DFT results

the gas-phase reaction SiCl(CH3)3 + Si(OSiH3)3 → Si(CH3)3 + SiCl(OSiH3)3, second reactant: a molecular model of an E′ centre, which is a threefold Si with an unpaired electron; surface modeled: silica | ωB97X-D3(BJ) | activation entropy at 298 K and 1 bar (from separated reactants, doublet path): -214.5 J/(mol K) | zero-point contribution to the activation enthalpy (from separated reactants, doublet path): 6.7 kJ/mol